mcbirneyite (Cu₃V₂O₈), Ir substitutional on vanadium (Ir_V), 1 out of 4 / PBEsol+DMFT / largest lasting moment of a d shell in the paramagnet 0.920 μB / largest instantaneous moment of a d shell 1.444 μB
infinite-layer BaCuO₂ / PBEsol+DMFT / largest lasting moment of a d shell in the paramagnet 0.099 μB / largest instantaneous moment of a d shell 0.675 μB
sphalerite ZnTe, Ti substitutional on Zn (Ti_Zn), 1 out of 16 / PBEsol+DMFT / largest lasting moment of a d shell in the paramagnet 1.956 μB / largest instantaneous moment of a d shell 2.160 μB
Mo₂V₂STe₇ in P3m1 / PBEsol+DMFT / largest lasting moment of a d shell in the paramagnet 0.822 μB / largest instantaneous moment of a d shell 2.034 μB
La₄MnOSe₆ in P6₃mc / PBEsol+DMFT / largest lasting moment of a d shell in the paramagnet 4.789 μB / largest instantaneous moment of a d shell 4.812 μB
ScTiO in P4/nmm, W substitutional on Ti (W_Ti), 1 out of 8 / PBEsol+DMFT / largest lasting moment of a d shell in the paramagnet 0.386 μB / largest instantaneous moment of a d shell 1.642 μB
Pd4Ag3 in I4/mmm, (001) surface, 14.0 Å film / PBEsol+DMFT / largest lasting moment of a d shell in the paramagnet 0.053 μB / largest instantaneous moment of a d shell 0.632 μB / mass enhancement of the quasiparticles 1.097
TaIrCoAl in R3m, Zn substituting for Al, 1 in 8 / PBEsol+DMFT / largest lasting moment of a d shell in the paramagnet 1.547 μB / largest instantaneous moment of a d shell 1.864 μB
La2Ni2Sn in P4/mbm / PBEsol+DMFT / largest lasting moment of a d shell in the paramagnet 0.072 μB / largest instantaneous moment of a d shell 0.998 μB
CrAl2 in Cmcm, Ga substituting for Al (next to 8 Al and 6 Cr), 1 in 32 / PBEsol+DMFT / largest lasting moment of a d shell in the paramagnet 1.855 μB / largest instantaneous moment of a d shell 2.625 μB
Cs₂MgCrH₆ in P3̄m1 / PBEsol+DMFT / largest lasting moment of a d shell in the paramagnet 2.234 μB / largest instantaneous moment of a d shell 2.516 μB
YSi2 in P6/mmm, V substituting for Si, 1 in 24 / PBEsol+DMFT / largest lasting moment of a d shell in the paramagnet 2.297 μB / largest instantaneous moment of a d shell 2.839 μB
IrNi₂Sb₆(101̄0) in P3̄1m, 11.5 Å thick film / PBEsol+DMFT / largest lasting moment of a d shell in the paramagnet 0.114 μB / largest instantaneous moment of a d shell 0.969 μB / mass enhancement of the quasiparticles 1.112
TaNb5Cd4 in Cmmm / PBEsol+DMFT / largest lasting moment of a d shell in the paramagnet 0.129 μB / largest instantaneous moment of a d shell 1.779 μB / mass enhancement of the quasiparticles 1.101
CrSn₄Se₈ in R3̄m, neutral Sn vacancy defect (Vac_Sn) (site 1 of 2), cell size N_atoms = 26 / PBEsol+DMFT / largest lasting moment of a d shell in the paramagnet 3.139 μB / largest instantaneous moment of a d shell 3.378 μB
Rh3Sn in Pm-3m / PBEsol+DMFT / largest lasting moment of a d shell in the paramagnet 0.096 μB / largest instantaneous moment of a d shell 1.231 μB / mass enhancement of the quasiparticles 1.181
ScHfCo4 in F-43m, neutral Hf vacancy, 24-atom cell / PBEsol+DMFT / largest lasting moment of a d shell in the paramagnet 0.384 μB / largest instantaneous moment of a d shell 1.495 μB
ScPdNiGa in F-43m, (110) surface, 4.3 Å film / PBEsol+DMFT / largest lasting moment of a d shell in the paramagnet 0.041 μB / largest instantaneous moment of a d shell 0.984 μB / mass enhancement of the quasiparticles 1.074
MnCoGe in Pnma, (001) surface, 7.0 Å film / PBEsol+DMFT / largest lasting moment of a d shell in the paramagnet 3.288 μB / largest instantaneous moment of a d shell 3.497 μB
Nb₄O₅ in P4₂/nmc / PBEsol+DMFT / largest lasting moment of a d shell in the paramagnet 0.071 μB / largest instantaneous moment of a d shell 1.576 μB
L12 Fe₃Ga / PBEsol+DMFT / largest lasting moment of a d shell in the paramagnet 1.777 μB / largest instantaneous moment of a d shell 2.323 μB
Ru5Co7 in P3m1 / PBEsol+DMFT / largest lasting moment of a d shell in the paramagnet 0.898 μB / largest instantaneous moment of a d shell 1.673 μB
FePtPdCu in I-4m2 / PBEsol+DMFT / largest lasting moment of a d shell in the paramagnet 2.878 μB / largest instantaneous moment of a d shell 3.009 μB
HfFe₂Al in P4/mmm / PBEsol+DMFT / largest lasting moment of a d shell in the paramagnet 0.447 μB / largest instantaneous moment of a d shell 1.716 μB